Simulation summary

[RPBE//r²SCAN+rVV10] LaF3(0001), reaction La(dmae)2* + F* + Hdmae(g) → La(dmae)3* + HF(g) (dmae = 2-dimethylaminoethoxide) at a top La atom (originally bonded to 9 F), 1.33 nm² cell (remark: not checked against measurements; a state may be metastable; crowded by its periodic images): reaction energy of the ligand's uptake = 1.60 eV
[CCSD(T)//ωB97X-D3(BJ)] gaseous NiO2, name: nickel dioxide (remark: a large triples correction; a ground state's spin is unsure): adiabatic electron affinity = 3.66 eV
[r²SCAN ΔSCF on r²SCAN+rVV10 geometries] bare (001) surface of C54-TiSi2, surface Ti atom (bonded to 8 Si, and to Si and Br of the adsorbate; level with the adsorbate-free surface's top heavy atom; one of 2 alike) beside reacted SiBr4 (split into Br2Si (on Si and Ti) and 2 × Br (on Ti)), surface coverage 0.64 nm⁻² (remark: its lab check passed, but had no case like this; the thin slab distorts; the surface is metastable, as it has a lower form; its calibration, in a metal, may not carry over; other products may be lower): core-level Ti 2p3/2 binding energy (from the Fermi level, calibrated to one measured line) = 453.78 eV
[HSE06 on r²SCAN geometries] amorphous Ga-Zn-O with Ga:Zn = 2:1, O atom (bonded to 3 Ga; 3.86 Å from the defect) at interstitial H (charge -1; as a hydroxyl; nearest metals Ga at 2.4 Å, Zn at 2.5 Å, Zn at 2.7 Å, Ga at 3.2 Å and Ga at 3.2 Å) (remark: such values missed their lab check; a learned potential made the glass; metals trap two of the electrons): quadrupole coupling C_Q of ¹⁷O = 6.89 MHz
[HSE06] alpha-quartz germanium oxide (No. 152), aluminum–phosphorus complex (Al_Ge–P_Ge), ground-state structure at each charge state q (remark: the supercell may bias an open shell's anisotropy; not checked against measurements): slope of the formation energy with tensile biaxial strain in the (001) plane (charge +1, Fermi level at the valence band top) = 28 meV/%, slope of the formation energy with tensile strain under uniaxial stress along [100] (charge +1, Fermi level at the valence band top, minimum over orientations) = -1 meV/%, slope of the formation energy with tensile strain under uniaxial stress along [100] (charge +1, Fermi level at the valence band top, maximum over orientations) = 23 meV/%
[rev-vdW-DF2] reaction Sc(N(CH3)2)* + H* → Sc* + HN(CH3)2* on Sc/Si-terminated ScSi(010) (axes c < a < b) (remark: this method missed its lab check; the saddle is only one stage's, and another may be higher; DFT didn't follow the whole path): activation barrier from the separately adsorbed reactants = 1.66 eV
[r2SCAN] Hf at a Σ17(530)[001] STGB of bcc Mo, 1 solute atom per 0.87 nm² (remark: this method missed its lab check): segregation energy from a substitutional site in bulk Mo (negative if bound) (most stable site) = -0.52 eV
[r²SCAN+rVV10//rev-vdW-DF2] AlH3(N(CH3)3) adsorbed on Pt(111) (remark: the same calculation in rev-vdW-DF2 missed its lab check on binding energies): harmonic free energy of adsorption at 10 Pa (200 °C) = 0.48 eV, harmonic free energy of adsorption at 10 Pa (300 °C) = 0.71 eV, harmonic free energy of adsorption at 10 Pa (400 °C) = 0.94 eV
[PBE0-D3(BJ) on r²SCAN+rVV10 geometries] glassy Na2Si2O5, reaction Na-O + NH3 → Na-NH2 + H-O of one molecule with one Na-O bond, at a representative 2.28 Å Na–O bond, with the attacked Na coordinated by 5 O, and the leaving O by 1 Si and 3 Na at 86°, 99° and 134° to that bond (remark: a learned potential made the glass): calculated gap of the cell at Γ (before the molecule comes) = 6.20 eV, calculated gap of the cell at Γ (with the molecule beside it, before it reacts) = 5.98 eV, calculated gap of the cell at Γ (at the transition state) = 4.88 eV, calculated gap of the cell at Γ (in the product) = 4.68 eV
[PBEsol] (101) surface of α-cristobalite SiO2 with 4.9 Q³ silanols/nm², band of the O-H stretch of hydrogen-bonded OH bonded to Si (one mode per cell) at the reacting site before the step O-Ru(C5H5)* + HCOOH → O-Ru(O2CH)* + CpH (earlier: RuCp2 binds at O-H and loses Cp as CpH), 1.6 nm² supercell (remark: not checked against measurements): infrared intensity (per cell, field normal to the surface) = 33 km/mol
[r²SCAN + transition-state theory] interstitial H in amorphous InGaZnO4 of low density (4.75 g/cm³), 168-atom sample no. 7 (remark: a learned potential made the glass; the activation energy is too high, to judge by measurements): activation energy of the defect's diffusivity (charge +1, 100 to 400 °C) = 1.20 eV, log10 of the diffusivity's Arrhenius prefactor in cm²/s (charge +1, 100 to 400 °C) = -2.1
[RPBE//rev-vdW-DF2] reaction Co(tmeda)Cl2* → Co(CH3N(CH2)CH2CH2N(CH3)CH3)Cl2* + H* on Co/Si-terminated CoSi(100) precovered with 10.2 H per nm², 1.56 nm² cell, tmeda: tetramethylethylenediamine: energy of the transition state relative to the gas-phase reactant = 3.15 eV